Simulation summary

| formula | space group | system | method | remark | substitutional energy [eV] |
|---|---|---|---|---|---|
| orthorhombic Tl₄Br₃At | Cmmm, #65 | Pb replacing Tl (next to 2 At and 4 Br), sublattice concentration 1/16 | PBEsol | - | 1.06 |
| L12 SnPt₃ | Pm3̄m, #221 | Li replacing Sn, sublattice concentration 1/8 | r²SCAN+rVV10 | doubtful: it includes the strain energy of another functional's geometry | -0.06 |
| Ti2MoC3 | Pnma | Sc substituting for Ti (site 1 of 2), 1 in 16 | HSE06 | - | 0.61 |
| triclinic NiY₆Br₁₀ | P1̄, #2 | Se replacing Br (site 4 of 5), sublattice concentration 1/20 | HSE06 | - | 0.78 |
| tetragonal Au₄MgSr₂Ge₃ | P4̄m2, #115 | Ni replacing Au (site 1 of 3), sublattice concentration 1/16 | MACE-MPA-0 (machine-learned potential) | - | 0.06 |
| Ca3MoO6 | R-3 | Ta substituting for Mo (site 2 of 2), 1 in 4 | vdW-DF2 | doubtful: it includes the strain energy of another functional's geometry | -1.78 |
| monoclinic BiSn₅Se₆ | C2/m, #12 | Al replacing Sn (site 3 of 3), sublattice concentration 1/20 | r2SCAN | doubtful: the cells may differ in a second way, such as a distortion that only some of them made, so their differences needn't come from the stated change | -0.41 |
| Ni3In2Se2 | R-3m | Pt substituting for Ni, 1 in 12 | MACE-MPA-0 (machine-learned potential) | - | -0.21 |
| rhombohedral Ga₂In₃PSb₄ | R3m, #160 | Bi replacing Sb (site 2 of 4), sublattice concentration 1/16 | PET-OMAD-S (machine-learned potential) | - | 0.32 |
| orthorhombic Co₄Zr₃Hf₃Si₆ | Amm2, #38 | Au replacing Co (site 2 of 2), sublattice concentration 1/12 | r²SCAN-L | doubtful: it includes the strain energy of another functional's geometry | 1.15 |
| orthorhombic Zn₂Hg₅Te₇ | F222, #22 | In replacing Hg (site 1 of 3), sublattice concentration 1/10 | r2SCAN | doubtful | -0.02 |
| monoclinic CdGePAs | C2, #5 | Sb replacing Ge, sublattice concentration 1/10 | HSE06 | doubtful | 1.61 |
| trigonal AlY₃Mg₂ | P3̄m1, #164 | Cd replacing Mg, sublattice concentration 1/12 | optB88-vdW | doubtful: it includes the strain energy of another functional's geometry | -0.50 |
| kyanite (Al₂SiO₅) | - | Ru replacing Al (site 1 of 4), sublattice concentration 1/8 | BLYP | doubtful: it includes the strain energy of another functional's geometry | 6.77 |
| Hf2CuAs4 | P-4m2 | Ni substituting for Cu, 1 in 4 | SOGGA | doubtful: it includes the strain energy of another functional's geometry | -0.71 |
| trigonal Al₂Ni₃PdZr₂ | P3m1, #156 | Ga replacing Al (next to 3 Ni and 3 Pd), sublattice concentration 1/8 | MACE-MPA-0 (machine-learned potential) | - | 0.17 |
| tetragonal Ir₆FeW | P4/mmm, #123 | Au replacing Ir (site 2 of 2), sublattice concentration 1/24 | r2SCAN | - | 1.19 |
| MgZn5SeTe5 | P1 | Bi substituting for Zn (site 1 of 5), 1 in 10 | HSE06 | doubtful: it includes the strain energy of another functional's geometry | 2.57 |
| chalcopyrite InCuTe₂ | - | Hg replacing Cu, sublattice concentration 1/10 | HSE06 | doubtful | 1.05 |
| NaCl-type SnSe | - | Co replacing Sn, sublattice concentration 1/16 | LDA | doubtful: it includes the strain energy of another functional's geometry | 3.13 |
| Hf2CrMn3 | R-3m | Re substituting for Mn, 1 in 12 | MACE-MPA-0 (machine-learned potential) | - | -0.09 |
| cubic Al₄MgCa | F4̄3m, #216 | Y replacing Ca, sublattice concentration 1/8 | vdW-DF-cx | doubtful: it includes the strain energy of another functional's geometry | -0.53 |
| cubic Co₂La | Fd3̄m, #227 | Ni replacing Co, sublattice concentration 1/16 | PBEsol | - | -0.49 |
| orthorhombic AlNi₅ | Cmmm, #65 | Ga replacing Al, sublattice concentration 1/6 | PBEsol | - | 0.52 |
| orthorhombic FeTaSi | Pnma, #62 | W replacing Ta, sublattice concentration 1/8 | r²SCAN+SOC | doubtful: it includes the strain energy of another functional's geometry | 0.94 |
| Nb3GaC | Cmcm | Hf substituting for Nb (14-fold site), 1 in 18 | HSE06 | - | -0.13 |
| rhombohedral Mo₆Ta | R3̄, #148 | Pb replacing Ta, sublattice concentration 1/5 | r2SCAN | - | 2.94 |
| Mg3Ir3ZnGa2 | P-62m | Ag substituting for Ir, 1 in 9 | PET-OMat-S (machine-learned potential) | - | 0.94 |
| La5Ni2Sb | Fmmm | Bi substituting for Sb, 1 in 4 | r2SCAN | - | 0.51 |
| cubic Co₂Nb | Fd3̄m, #227 | Fe replacing Nb, sublattice concentration 1/8 | PET-OMat-S (machine-learned potential) | - | 0.66 |
| monoclinic Ni₃NbTi₄Ge₄ | Pm, #6 | Au replacing Ni (3-fold site), sublattice concentration 1/6 | HSE06 | - | 0.65 |
| tetragonal SnS₂ | I4₁/amd, #141 | Ca replacing Sn, sublattice concentration 1/8 | r2SCAN | doubtful: it includes the strain energy of another functional's geometry | -0.53 |